DFT results

An O atom (bonded to 1 In and 2 Ga; 3.10 Å from the defect) at an O vacancy holding two H (charge 0; as two H on metals; the missing O was bonded to 2 In and 2 Zn; nearest metals In at 1.9 Å, In at 2.2 Å, Zn at 2.3 Å, Zn at 2.3 Å and Ga at 3.4 Å) in InGaZnO₄ (amorphous, low density, 5.24 g/cm³) was studied in r2SCAN meta-GGA (remark: such values missed their lab check; a learned potential made the glass), where its NQCC C_Q for ¹⁷O equals 4.99 MHz and its quadrupolar asymmetry equals 0.32.